Computed values

| Crystal | Space group | Case | Functional | Result |
|---|---|---|---|---|
| Sn2Ge5Si | No. 6 | - | DFT-PBEsol | DOS within ~0.4 eV of EF 0.086 states/eV per atom |
| (10-10)-oriented ScAl2 surface | No. 194 | 13.8 Å film | optB88-vdW | DOS within ~0.2 eV of EF 0.729 states/eV per atom |